At the DFT (PBEsol) level, TaNbMoAl in P4mm shows an average volume per atom of 16 Å³/atom. According to PET-OMAD-S (machine-learned potential), rhombohedral Sc5C in R-3m, no. 166 has an elastic modulus C44 of 20.74 GPa, a Poisson's ratio (Voigt–Reuss–Hill average) of 0.271, a longitudinal sound speed in the polycrystalline material of 5.587 km/s, a transverse sound velocity vt of the polycrystalline aggregate of 3.130 km/s and a ΘD (elastic) of 378.3 K.